Calculated properties

SiO(ads) on NiAl(110) with Al/Ni termination by optB88-vdW//rev-vdW-DF2 (remark: the same calculation in rev-vdW-DF2 missed its lab check on binding energies) -> Gibbs free energy change on adsorption (harmonic) at 200 °C and 10 Pa -0.98 eV, Gibbs free energy change on adsorption (harmonic) at 300 °C and 10 Pa -0.74 eV, Gibbs free energy change on adsorption (harmonic) at 400 °C and 10 Pa -0.50 eV
BF3 adsorbate on Ir(111) by optB88-vdW//rev-vdW-DF2 (remark: the same calculation in rev-vdW-DF2 missed its lab check on binding energies) -> Gibbs free energy change on adsorption (harmonic) at 200 °C and 10 Pa 0.76 eV, Gibbs free energy change on adsorption (harmonic) at 300 °C and 10 Pa 0.96 eV, Gibbs free energy change on adsorption (harmonic) at 400 °C and 10 Pa 1.16 eV
CH3I adsorbate on Ni(111) by optB88-vdW//rev-vdW-DF2 (remark: the same calculation in rev-vdW-DF2 missed its lab check on binding energies) -> Gibbs free energy change on adsorption (harmonic) at 200 °C and 10 Pa 0.14 eV, Gibbs free energy change on adsorption (harmonic) at 300 °C and 10 Pa 0.36 eV, Gibbs free energy change on adsorption (harmonic) at 400 °C and 10 Pa 0.57 eV
adsorbed SiBr2Cl2 on silicon-terminated MoSi2(10-11) (hexagonal polymorph) by r2SCAN+rVV10//rev-vdW-DF2 (remark: the same calculation in rev-vdW-DF2 missed its lab check on binding energies) -> Gibbs free energy change on adsorption (harmonic) at 200 °C and 10 Pa 0.79 eV, Gibbs free energy change on adsorption (harmonic) at 300 °C and 10 Pa 1.05 eV, Gibbs free energy change on adsorption (harmonic) at 400 °C and 10 Pa 1.30 eV
Ti(CH3CH(CH3)O)4 adsorbed on N/Ti-terminated TiN(100) by optB88-vdW//rev-vdW-DF2 (remark: the same calculation in rev-vdW-DF2 missed its lab check on binding energies) -> Gibbs free energy change on adsorption (harmonic) at 200 °C and 10 Pa -2.50 eV, Gibbs free energy change on adsorption (harmonic) at 300 °C and 10 Pa -2.11 eV, Gibbs free energy change on adsorption (harmonic) at 400 °C and 10 Pa -1.72 eV
adsorbed HCN on Sc–Si-terminated ScSi(010) (lattice constants ordered c < a < b) by optB88-vdW//rev-vdW-DF2 (remark: the same calculation in rev-vdW-DF2 missed its lab check on binding energies) -> Gibbs free energy change on adsorption (harmonic) at 200 °C and 10 Pa -0.68 eV, Gibbs free energy change on adsorption (harmonic) at 300 °C and 10 Pa -0.43 eV, Gibbs free energy change on adsorption (harmonic) at 400 °C and 10 Pa -0.19 eV
C2H4 adsorbate on W(110) by rev-vdW-DF2 (remark: this method missed its lab check on binding energies) -> Gibbs free energy change on adsorption (harmonic) at 200 °C and 10 Pa -0.69 eV, Gibbs free energy change on adsorption (harmonic) at 300 °C and 10 Pa -0.43 eV, Gibbs free energy change on adsorption (harmonic) at 400 °C and 10 Pa -0.17 eV
NH3 adsorbate on Mo(110) by RPBE//rev-vdW-DF2 (remark: the same calculation in rev-vdW-DF2 missed its lab check on binding energies) -> Gibbs free energy change on adsorption (harmonic) at 200 °C and 10 Pa 0.46 eV, Gibbs free energy change on adsorption (harmonic) at 300 °C and 10 Pa 0.67 eV, Gibbs free energy change on adsorption (harmonic) at 400 °C and 10 Pa 0.88 eV
SiH3I adsorbed on Si-terminated Mo3Si(110) by r2SCAN+rVV10//rev-vdW-DF2 (remark: the same calculation in rev-vdW-DF2 missed its lab check on binding energies; some starts fell apart, so it may be short-lived) -> Gibbs free energy change on adsorption (harmonic) at 200 °C and 10 Pa -0.56 eV, Gibbs free energy change on adsorption (harmonic) at 300 °C and 10 Pa -0.30 eV, Gibbs free energy change on adsorption (harmonic) at 400 °C and 10 Pa -0.04 eV
HCl on Ni-terminated delta-Ni2Si(100) (axes b < a < c) by rev-vdW-DF2 (remark: this method missed its lab check on binding energies; some starts fell apart, so it may be short-lived) -> Gibbs free energy change on adsorption (harmonic) at 200 °C and 10 Pa 0.50 eV, Gibbs free energy change on adsorption (harmonic) at 300 °C and 10 Pa 0.70 eV, Gibbs free energy change on adsorption (harmonic) at 400 °C and 10 Pa 0.89 eV
adsorbed Al(C2H5)2Cl on Al-terminated Al3Ta(110) by rev-vdW-DF2 (remark: this method missed its lab check on binding energies; some starts fell apart, so it may be short-lived) -> Gibbs free energy change on adsorption (harmonic) at 200 °C and 10 Pa -0.28 eV, Gibbs free energy change on adsorption (harmonic) at 300 °C and 10 Pa 0.01 eV, Gibbs free energy change on adsorption (harmonic) at 400 °C and 10 Pa 0.29 eV
adsorbed AlH2(CH3) on Al-terminated RuAl(100) by optB88-vdW//rev-vdW-DF2 (remark: the same calculation in rev-vdW-DF2 missed its lab check on binding energies) -> Gibbs free energy change on adsorption (harmonic) at 200 °C and 10 Pa -1.01 eV, Gibbs free energy change on adsorption (harmonic) at 300 °C and 10 Pa -0.74 eV, Gibbs free energy change on adsorption (harmonic) at 400 °C and 10 Pa -0.47 eV